Calculated properties

When RbCd2BO3Br2 [R32] is calculated with GAM, the theoretical band gap is 2.43 eV. When SnPbNa2Cl6 [#146] (-2% uniaxial strain along [0001]) is calculated with PBE0, the theoretical band gap is 5.00 eV. We ran GGA-PBEsol on CdMg3TeS3 [#160] and found that its theoretical band gap is 1.55 eV. We ran HSE06 hybrid DFT on KHS [#160] and found that its theoretical band gap is 4.39 eV. When AlOsMn [#129] (+2% uniaxial strain along [100]) is calculated with HSE06 hybrid DFT, the theoretical band gap is 0.00 eV. When Sr2Sc2O5 [C2/m] is calculated with HSE06 hybrid DFT, the theoretical band gap is 5.26 eV. When tetragonal TiPbO3 is calculated with GGA-PBEsol, the theoretical band gap is 1.70 eV. We ran MS0 on Mn4ZrMg [#216] and found that its theoretical band gap is 0.00 eV.